DFT results

[r2SCAN+rVV10] Cd(0001) on PbO(001) (litharge structure): interface distance d_int = 3.45 angstrom
[r2SCAN + SOC] tetragonal V5FeSi2 (space group P-4m2): magnetocrystalline anisotropy coefficient = 0.061 MJ/m³, E_MAE = 0.038 meV per magnetic atom
[r2SCAN + SOC] triclinic La4As2O4S5 (space group P1): intrinsic electron or hole concentration at 900 K = 2e+15 cm⁻³
[r²SCAN] tetragonal Sc2OsTl (space group P4/mmm): electric field gradient V_zz at Os = 20.8 ×10²¹ V/m², electric field gradient asymmetry η at the osmium nucleus = 0.00
[r2SCAN with HSE06 band edges] triclinic RbZn2(HPO4)(PO4) (space group P-1), substitutional vanadium impurity at the Zn site, lattice site 2i, frac. coords [0.31, 0.39, 0.89]: trap level E_t − E_v (3+/2+) = 0.13 eV
[r²SCAN] MoRh5Pt6 (space group Immm): electric field gradient asymmetry η at the molybdenum nucleus = 0.01
[r²SCAN] VFeCoIr (space group Pmmm): electric field gradient V_zz at Ir = -11.0 ×10²¹ V/m², electric field gradient asymmetry η at the iridium nucleus = 0.04
[r²SCAN] Sc3FeAl3Si2 (space group P-62m): Néel point = 148 K, lowest magnon velocity = 30 km/s
[r²SCAN] trigonal Rb3TlOs2O8 (space group P-3m1): electric field gradient V_zz at Tl = -3.18 ×10²¹ V/m², electric field gradient asymmetry η at the thallium nucleus = 0.12, electric field gradient V_zz at Os = -2.48 ×10²¹ V/m², electric field gradient asymmetry η at the osmium nucleus = 0.12, Os quadrupolar coupling constant C_Q (absolute value) = 51.7 MHz, highest-frequency Os NQR line = 25.9 MHz
[HSE] cubic Y3Au3Sb4 (space group I-43d), Y monovacancy (remark: further charges may be stable): trap level E_t − E_v (-/3-) = 0.49 eV, trap depth E_c − E_t (-/3-) = 0.48 eV
[r²SCAN] triclinic CuZnW2O8 (space group P1): one-dimensional rms displacement of Cu atoms at 298 K = 0.079 angstrom, one-dimensional rms displacement of Zn atoms at 298 K = 0.085 angstrom, one-dimensional rms displacement of W atoms at 298 K = 0.061 angstrom, one-dimensional rms displacement of O atoms at 298 K = 0.080 angstrom
[r²SCAN] cubic Mn2RuSi (space group F-43m): one-dimensional rms displacement of Mn atoms at 0 K = 0.040 angstrom, one-dimensional rms displacement of Ru atoms at 0 K = 0.036 angstrom, one-dimensional rms displacement of Si atoms at 0 K = 0.049 angstrom
[r2SCAN+U] TlEuPS4 (space group Pnma): Néel point = 3.5 K, mean-field critical temperature = 6.8 K, paramagnetic Curie temperature θ_p = -5.4 K, magnon band width = 0.55 meV
[r2SCAN+rVV10] triclinic C17H14AuClN2 (space group P-1): electric field gradient V_zz at Au = -65.6 ×10²¹ V/m², electric field gradient asymmetry η at the gold nucleus = 0.04, Au quadrupolar coupling constant C_Q (absolute value) = 868 MHz, highest-frequency Au NQR line = 434 MHz
[r2SCAN with HSE06 band edges] calcium metagermanate wollastonite, Ge self-interstitial, at the allowed chemical potentials that minimize its formation energy (remark: further charges may be stable): formation energy in the +1 charge state with the Fermi level at the valence band maximum = -0.09 eV
[r2SCAN + SOC] CsBa2Nb3O10 (space group P4/mmm): thermoelectric power of the undoped crystal at 900 K = -726 μV/K